CsCl-type TiRu
functional: r2SCAN
density: 8.53 g/cm³
energy above competing phases: -284 meV/atom
states at Fermi level: 0.23 per eV per atom

ZnGa2P3H3Se (Cmc21)
functional: r2SCAN
computed least direct gap: 1.86 eV

KLi3Bi2 intermetallic (P63/mmc)
functional: HSE06 with spin-orbit coupling
band gap by HSE06 with spin-orbit coupling: 0.00 eV
topological band gap by HSE06: 0.00 eV

SrIn2O4 (Pnma)
functional: an optimally tuned hybrid with spin-orbit coupling
computed band gap: 4.0 eV
experiment: band gap 3.6 eV (tunnel structure)

Li2PtH2 (I4/mmm)
functional: r2SCAN
volume: 10 Å³/atom

Na4SnO3 (Cc)
functional: r2SCAN
volume: 17 Å³/atom

titanium silicide (Ti5Si3) (P63/mcm)
functional: r2SCAN
root-mean-square Fermi velocity: 2.88 10⁵ m/s

gallium aluminum sulfide (GaAlS2) (C2/m)
functional: r2SCAN
density: 2.76 g/cm³
energy above competing phases: 168 meV/atom
cohesive energy: 3.89 eV/atom